First-principles data

- HCN* on N/Ti-terminated TiN(100): detailed balance with unit sticking on optB88-vdW//rev-vdW-DF2 (remark: the same calculation in rev-vdW-DF2 missed its lab check on binding energies) log10 of the desorption rate constant in s⁻¹ (200 °C) 9.2, log10 of the desorption rate constant in s⁻¹ (300 °C) 10.5, log10 of the desorption rate constant in s⁻¹ (400 °C) 11.3
- SiCl2/Ir(111) adsorption system: detailed balance with unit sticking on rev-vdW-DF2 (remark: this method missed its lab check on binding energies) log10 of the desorption rate constant in s⁻¹ (200 °C) -19.5, log10 of the desorption rate constant in s⁻¹ (300 °C) -13.1, log10 of the desorption rate constant in s⁻¹ (400 °C) -8.7